Simulation summary

Zn2PBr (P3m1) / r2SCAN+D3(BJ) / formation energy: -0.52 eV per atom
2H-WSe₂, (0001)-plane biaxial strain: -0.8% / HSE06@PBE / computed Eg^dir: 2.298 eV; vs experiment: unstrained WSe2 (2H, P63/mmc): smallest direct gap 1.78 eV (single crystal, 117 K, A exciton series limit, n = 2 to 5, thickness above 200 nm, exciton absorption series)
PdCu7In4 (P-3m1), +1% uniaxial strain along [11-20], other dimensions held / DFT-PBEsol / computed band-gap energy: 0.00 eV
Cd₃ZnTe₄ (P-43m) / PET-OMat-S (machine-learned potential) / minimum optical phonon frequency ω_min at the Γ point (imaginary modes negative): 35.19 cm⁻¹
In5GaS6, sheet / DFT-r2SCAN / computed Eg^dir: 2.364 eV
Cd2SeTe (R3m), -1% biaxial strain in the (0001) plane / r2SCAN+rVV10 / average volume per atom: 31.1 Å³/atom
Al₃BN₂As₂ (Pmm2) / SevenNet-0 (machine-learned potential) (remark: doubtful: it relaxed to a cell whose proportions differ from the given one's by over 8%) / formation energy: -0.43 eV per atom
MoSeTe, sheet, +1.2% biaxial strain in its plane / DFT-r2SCAN / ionization energy: 5.28 eV
HgInGaTe₄ (I-4) / DFT-PBEsol / hole eff. mass (directional harmonic avg.): 0.146 m0
AgAlSSe (R3m), +3% biaxial strain parallel to (0001), zero out-of-plane strain / DFT-PBE / E(ε) − E(0): 14.43 meV per atom / average in-plane stress (tensile positive): 3.133 GPa
Sr₂TiSnO₆ (P4mm) / DFT (LDA) / D_calc: 5.891 g/cc / avg. NN distance rNN: 2.078 Å / a-axis lattice constant: 5.565 Å / unit-cell edge length c: 3.985 Å / avg. NN distance at the Sr site (8 neighbors): 2.753 Å
Zn₅S₃Se₂ (R3m) / DFT-PBEsol / computed band-gap energy: 1.41 eV